Calculated properties

crystal  symmetry  system  method  remark  result
sinoite (Si2N2O)  -  C on the N site (C_N), charge 0, spin 1/2, about C1 symmetry, nucleus: O with 2 Si at 1.62 Å, 2.76 Å from the atom with the most spin  r2SCAN on HSE06 geometries  in a test radical the isotropic part was over 25% off the all-electron value  isotropic ¹⁷O hyperfine coupling a -20.5 MHz; axial ¹⁷O hyperfine coupling b (A∥ = a + 2b) -3.61 MHz
HfZrO4  Pc  C on O's site next to N on O's site, polar orthorhombic phase, Hf and Zr in alternate (001) planes, charge +1, on the O site with 2 Hf at 2.12 to 2.24 Å and 2 Zr at 2.15 to 2.26 Å and the O site with 2 Hf at 2.13 to 2.25 Å and 2 Zr at 2.13 to 2.26 Å  r²SCAN  -  Bader charge of O (mean over 3 atoms 3.1 Å from the defect's centre) -1.33 e; Bader charge of Hf (mean over 2 atoms 3.1 Å from the defect's centre) 2.62 e; Bader charge of O (one atom 3.5 Å from the defect's centre) -1.36 e; Bader charge of O (one atom 3.7 Å from the defect's centre) -1.35 e; Bader charge of O (one atom 4.5 Å from the defect's centre) -1.35 e; Bader charge of O (one atom 5.1 Å from the defect's centre) -1.30 e
orthorhombic PtBi2  -  r2SCAN structure, axes a < b < c  LAK + Boltzmann transport with a constant mean free path  the same calculation in r2SCAN missed its lab check; without dispersion, so weakly bound layers or chains may lie too far apart  apparent carrier density from the size of the mean Hall coefficient at 295 K 0.669 ×10²² cm⁻³; Hall mobility at 295 K per nm of mean free path 2.11 cm²/(V s)
bare Cu(111) surface  -  reaction [C4H9S]* + Hf(NEtMe)4 → NEtMe* + [C4H9S]Hf(NEtMe)3* (Hf(NEtMe)4 = tetrakis(ethylmethylamido)hafnium) at a full inhibitor layer of butanethiol (bound by BuSH → C4H9S* + ½ H2; 6.1 per nm²), 1.48 nm² cell, gas at 10 Pa  transition-state theory on r2SCAN+rVV10  not checked against measurements; a higher saddle may lie on the way; a product has no bond to the surface, and might desorb; a surface atom is drawn up, over an unknown barrier; an inhibitor lifts off the surface, over an unknown barrier; from a constrained structure, not a true saddle; the product can fall back, so it assumes a further step that takes 1 s; the separated products may be too high; with estimated vibrations  log10 of the net rate per site in s⁻¹, ignoring competing reactions (150 °C) -42.4; log10 of the net rate per site in s⁻¹, ignoring competing reactions (250 °C) -37.5; log10 of the net rate per site in s⁻¹, ignoring competing reactions (350 °C) -34.1